PBEsol run on YSc4O (space group Cmcm, orthorhombic), Ta_Y, 1 in 4 (remark: doubtful: it relaxed to a cell whose proportions differ from the given one's by over 8%) finished: substitution energy = 0.33 eV
r2SCAN run on GaAl3N2P2 (space group Cm), C substituting for N (next to 3 Al and 1 Ga), 1 in 8 finished: substitution energy = 1.94 eV
optB88-vdW run on Hf2TaSnS8 (space group P3m1, trigonal), Sb_Hf (site 2 of 2), 1 in 8 (remark: doubtful: it includes the strain energy of another functional's geometry) finished: substitution energy = 5.48 eV
r2SCAN+rVV10 run on CdCN2 (space group R-3m, rhombohedral), Mn_Cd, 1 in 13 finished: substitution energy = -1.12 eV
PET-OMat-S (machine-learned potential) run on NaBTiO4 (space group I-4), In substituting for B, 1 in 5 finished: substitution energy = 3.29 eV
SevenNet-0 (machine-learned potential) run on Sc4AsTe3 (space group Cmmm, orthorhombic), P_As, 1 in 4 finished: substitution energy = -0.52 eV
HSE06 run on cubic Hf3N4 (space group I-43d), Ni substituting for Hf, 1 in 12 finished: substitution energy = 7.38 eV
optB86b-vdW run on L12 TaCo3 (space group Pm-3m, cubic), Mg_Ta, 1 in 8 (remark: doubtful: it includes the strain energy of another functional's geometry) finished: substitution energy = 2.13 eV